Computed values

Within r2SCAN+U, a (101)-oriented surface of CoF2 (P42/mnm, no. 136) (outermost layer F, subsurface Co, from the bulk band edges) is found to have an electron affinity (EA) of 3.37 eV.
Within r²SCAN, a (20-1)-oriented surface of BaCF (C2/m, no. 12) (outermost layer F, subsurface C, from the bulk band edges) is found to have an electron affinity (EA) of 1.69 eV.
A (001)-oriented surface of příbramite (CuSbSe2) (Pnma, no. 62) (outermost layer Sb, subsurface Se, from the bulk band edges) was studied in HSE06, where its electron affinity (EA) equals 3.67 eV. In the lab, CuSbSe2 (Pnma) shows an electron affinity of 3.84 eV (hydrazine solution-processed film, from valence band edge plus gap).
A (100)-oriented surface of half-Heusler YPdSb (outermost layer half a plane of Pd, subsurface YSb, from the bulk band edges) was studied in r²SCAN, where its electron affinity (EA) equals 3.35 eV.
Within HSE06, the (011) surface of orthorhombic BaF2 (Pnma) (ending in F over F and Ba, from the bulk band edges) is found to have an electron affinity (EA) of -0.18 eV.
The (11-1) surface of petedunnite (CaZnSi2O6) (C2/c) (ending in CaO over SiO, from the bulk band edges) was studied in HSE06, where its electron affinity (EA) equals 0.95 eV.
The (10-10) surface of BaSn3O4 (P-62c) (ending in Sn over 2 O, from the bulk band edges) was studied in HSE06, where its electron affinity (EA) equals 2.79 eV.
A (100)-oriented surface of melilite-type Pr2Be2GeO7 (outermost layer O, subsurface Pr, from the bulk band edges) was studied in r²SCAN (remark: 4f levels left out), where its electron affinity (EA) equals 0.76 eV.